| Crystal | Space group | Case | Method | Result | observed |
|---|---|---|---|---|---|
| Sc2Ni2Ge | Immm, no. 71 | - | r2SCAN | mass density 5.94 g/cm3; cohesive energy E_c 4.91 eV atom⁻¹; DOS(E_F) 0.69 per eV per atom | - |
| FeF2 | I4_1/amd, no. 141 | - | r2SCAN+U | mass density 3.35 g/cm3; decomposition energy (negative if stable) 224 meV/atom | FeF2 (rutile, P42/mnm): density 4.28 g/cm³ |
| Fe3Co | P4/mmm | - | r2SCAN | mass density 8.21 g/cm3; decomposition energy (negative if stable) 5 meV/atom; cohesive energy E_c 4.81 eV atom⁻¹; DOS(E_F) 0.31 per eV per atom | - |
| ZnMnO2 | Pna2_1, no. 33 | - | r2SCAN | mass density 5.10 g/cm3; decomposition energy (negative if stable) 13 meV/atom; cohesive energy E_c 4.35 eV atom⁻¹ | - |
| Li3FeO4 | Cmmm, no. 65 | - | r2SCAN+U | mass density 3.61 g/cm3; decomposition energy (negative if stable) 79 meV/atom; DOS(E_F) 0.14 per eV per atom | - |
| VP2O7 | P21/c | - | PBE+U | mass density 3.40 g/cm3 | - |
| Rb2LiAlH6 | P-3m1 | - | r2SCAN | mass density 2.41 g/cm3; decomposition energy (negative if stable) -19 meV/atom; cohesive energy E_c 2.43 eV atom⁻¹ | - |
| TaB3 | R-3m, no. 166 | - | r2SCAN | mass density 9.03 g/cm3; cohesive energy E_c 7.09 eV atom⁻¹; DOS(E_F) 0.35 per eV per atom | - |
| NaMoO2 | R-3m, no. 166 | - | r2SCAN | mass density 5.97 g/cm3; decomposition energy (negative if stable) 138 meV/atom; cohesive energy E_c 4.92 eV atom⁻¹; DOS(E_F) 0.11 per eV per atom | - |
| LiAl2NbO6 | R3, no. 146 | - | r2SCAN | mass density 4.37 g/cm3; decomposition energy (negative if stable) 71 meV/atom; cohesive energy E_c 6.21 eV atom⁻¹ | - |
| PI4Cl3 | Cm, no. 8 | - | r2SCAN+D4 | mass density 3.26 g/cm3 | - |
| Cu5Fe2Cr3O10 | C2/m, no. 12 | - | r2SCAN+U | mass density 5.57 g/cm3; decomposition energy (negative if stable) 5 meV/atom | - |
| Ba5NiZn2 | Fmmm, no. 69 | - | r2SCAN | mass density 4.67 g/cm3; cohesive energy E_c 2.26 eV atom⁻¹; DOS(E_F) 0.78 per eV per atom | - |
| TiFeH2 | Cmmm | no spin | PBE | mass density 5.89 g/cm3; cohesive energy E_c 3.96 eV atom⁻¹; DOS(E_F) 0.71 per eV per atom | TiFeH2 (phase not stated): density 5.47 g/cm³ |
| K4CdZnS4 | I-4 | - | r2SCAN+rVV10 | mass density 2.98 g/cm3; decomposition energy (negative if stable) 58 meV/atom; cohesive energy E_c 3.07 eV atom⁻¹ | - |
| PbFCl-type GdOCl | - | - | PBE | mass density 6.49 g/cm3; decomposition energy (negative if stable) 15 meV/atom; cohesive energy E_c 5.81 eV atom⁻¹ | - |
| Li5AuO4 | C2/m, no. 12 | - | r2SCAN | mass density 4.85 g/cm3; decomposition energy (negative if stable) -17 meV/atom; cohesive energy E_c 3.93 eV atom⁻¹ | - |
| SrCaOs4As4 | Cmmm, no. 65 | - | r2SCAN | mass density 10.20 g/cm3; decomposition energy (negative if stable) 225 meV/atom; cohesive energy E_c 5.16 eV atom⁻¹; DOS(E_F) 0.38 per eV per atom | - |
| NiRhIn2 | Fm-3m | - | r2SCAN | mass density 10.21 g/cm3; decomposition energy (negative if stable) 87 meV/atom; cohesive energy E_c 4.00 eV atom⁻¹; DOS(E_F) 0.60 per eV per atom | - |
| KLiPtSe3 | C2/m | - | vdW-DF-cx | mass density 5.03 g/cm3; decomposition energy (negative if stable) 94 meV/atom | - |
| Cs2CrCl4 | Cmce, no. 64 | - | r2SCAN | mass density 3.39 g/cm3; cohesive energy E_c 3.40 eV atom⁻¹ | - |
| TiFeGe | P-62m, no. 189 | - | r2SCAN | mass density 6.93 g/cm3; decomposition energy (negative if stable) 17 meV/atom; cohesive energy E_c 4.91 eV atom⁻¹; DOS(E_F) 0.51 per eV per atom | - |
| VMo2N2 | I4/mmm | - | PBE | mass density 8.38 g/cm3; decomposition energy (negative if stable) 216 meV/atom; cohesive energy E_c 6.13 eV atom⁻¹; DOS(E_F) 0.49 per eV per atom | - |
| Ca2MgF6 | Immm, no. 71 | - | r2SCAN+rVV10 | mass density 3.34 g/cm3; decomposition energy (negative if stable) 86 meV/atom; cohesive energy E_c 5.34 eV atom⁻¹ | - |